pyrochlore Sb$_{2}$Mn$_{2}$O$_{7}$ by PBEsol (remark: not the ground state; doubtful) => orientationally averaged effective hole mass (harmonic average) 6.888 m_e
monoclinic SnCs$_{2}$Se$_{3}$ (space group C2/m) by MS2 (remark: doubtful) => orientationally averaged effective hole mass (harmonic average) 1.790 m_e
Ge5Si9 (space group C2), +1.6% biaxial strain in the (001) plane, other dimensions held by r2SCAN => orientationally averaged effective hole mass (harmonic average) 0.182 m_e, strain energy E$_{s}$ 7.141 meV per atom, average of the two in-plane principal stresses (tension taken as positive) 3.296 GPa
tetragonal MoV$_{2}$WO$_{10}$ (space group P$\bar{4}$) by r2SCAN (remark: doubtful) => orientationally averaged effective hole mass (harmonic average) 2.825 m_e
rhombohedral GaAlO$_{3}$ (space group R$\bar{3}$), +1.5% equibiaxial strain in (0001) by PBEsol => orientationally averaged effective hole mass (harmonic average) 1.557 m_e, strain energy E$_{s}$ 6.057 meV per atom, average of the two in-plane principal stresses (tension taken as positive) 7.292 GPa
rhombohedral Ga$_{2}$YLaO$_{6}$ (space group R32), 5 GPa by PBEsol (remark: doubtful) => orientationally averaged effective hole mass (harmonic average) 1.655 m_e
rhombohedral SnGe$_{5}$N$_{8}$ (space group R$\bar{3}$m), -1.6% equibiaxial strain in (11$\bar{2}$0) by r2SCAN (remark: doubtful) => orientationally averaged effective hole mass (harmonic average) 1.081 m_e
tetragonal Ti$_{2}$CaSrO$_{6}$ (space group I$\bar{4}$2m), -1.2% equibiaxial strain in (001) by r²SCAN+D3(BJ)-ATM (remark: doubtful) => orientationally averaged effective hole mass (harmonic average) 1.264 m_e
Ge3Si3N8 (space group C2), +3% biaxial strain in the (001) plane by PBEsol (remark: doubtful) => orientationally averaged effective hole mass (harmonic average) 1.335 m_e
hexagonal MoWS$_{2}$Se$_{2}$ (space group P$\bar{6}$m2) by PBE+D3(BJ) => orientationally averaged effective hole mass (harmonic average) 0.750 m_e
Pb2HfTiO6 (space group P4/mmm), at 6 GPa by PBEsol => orientationally averaged effective hole mass (harmonic average) 0.405 m_e
rhombohedral AlGa$_{2}$InO$_{6}$ (space group R3) by PBEsol (remark: doubtful) => orientationally averaged effective hole mass (harmonic average) 1.462 m_e
rhombohedral AlYSe$_{3}$ (space group R32) by PBEsol => orientationally averaged effective hole mass (harmonic average) 0.525 m_e
rhombohedral MoWS$_{4}$ (space group R3m), +2% [11$\bar{2}$0] uniaxial strain by vdW-DF-C09 => orientationally averaged effective hole mass (harmonic average) 0.592 m_e
rhombohedral SnCdO$_{3}$ (space group R3c) by PBEsol => orientationally averaged effective hole mass (harmonic average) 2.089 m_e, isotropic shear modulus μ (Hill approximation) 71.72 GPa, E$_{Hill}$ 187.6 GPa, energy difference ΔE with respect to the R$\bar{3}$ phase 21.30 meV per atom, VRH Poisson's ratio 0.308
monoclinic SnSiO$_{4}$ (space group Pc), +2% equibiaxial strain in (001) by PBEsol (remark: doubtful) => orientationally averaged effective hole mass (harmonic average) 5.162 m_e
monoclinic MgSnSiGeN$_{4}$ (space group Cm), +2% equibiaxial strain in (001) by LDA (remark: doubtful) => orientationally averaged effective hole mass (harmonic average) 0.647 m_e
Sc$_{2}$Se$_{2}$Te, freestanding sheet, +2.4% in-plane biaxial strain by PBEsol => orientationally averaged effective hole mass (harmonic average) 0.184 m_e, strain energy E$_{s}$ 8.416 meV per atom, average in-plane stress σ$_{2D}$ (+ tensile, − compressive) 2.218 N/m
delafossite CuInO2 (space group R-3m) by r2SCAN (remark: doubtful) => orientationally averaged effective hole mass (harmonic average) 3.205 m_e
monoclinic ScLa$_{3}$O$_{6}$ (space group Cm), using the La$_{3}$YO$_{6}$ cell parameters by PBE (remark: doubtful) => orientationally averaged effective hole mass (harmonic average) 3.193 m_e
Zn4SnSiO8 (space group F-43m) by PBEsol (remark: doubtful) => orientationally averaged effective hole mass (harmonic average) 2.319 m_e
InGa3Al2N6 (space group P3m1) by PBEsol => orientationally averaged effective hole mass (harmonic average) 0.631 m_e
CdZnTe2 (space group P3m1) by r2SCAN => orientationally averaged effective hole mass (harmonic average) 0.261 m_e
monoclinic Ba$_{2}$SiGeF$_{12}$ (space group C2/m) by PBEsol => orientationally averaged effective hole mass (harmonic average) 3.457 m_e
Mg6S3Te2Se (space group P31m) by revPBE+D3 (remark: doubtful) => orientationally averaged effective hole mass (harmonic average) 0.574 m_e
monoclinic RbGeBrI$_{2}$ (space group Cm) by PBEsol => orientationally averaged effective hole mass (harmonic average) 0.125 m_e
monoclinic InScO$_{3}$ (space group Cm) by optB88-vdW (remark: doubtful) => orientationally averaged effective hole mass (harmonic average) 2.620 m_e
AgCs$_{2}$SbCl$_{6}$ double perovskite, +1% equibiaxial strain in (110) by LDA => orientationally averaged effective hole mass (harmonic average) 0.342 m_e
Ga2Al3BN6 (space group P3m1) by optB88-vdW => orientationally averaged effective hole mass (harmonic average) 0.686 m_e
Y2Sc3InN6 (space group Cm), -3.6% biaxial strain in the (001) plane by PBE (remark: doubtful: the gap is so narrow that the bands may be inverted) => orientationally averaged effective hole mass (harmonic average) 0.414 m_e
trigonal Al$_{4}$Te$_{2}$SeS (space group P3m1), +2% [1$\bar{1}$00] uniaxial strain by PBE+D3(BJ) => orientationally averaged effective hole mass (harmonic average) 0.368 m_e, strain energy E$_{s}$ 2.384 meV per atom, uniaxial stress (tension positive) 1.464 GPa
PbZnSSe (space group R3m) by LDA (remark: doubtful) => orientationally averaged effective hole mass (harmonic average) 0.613 m_e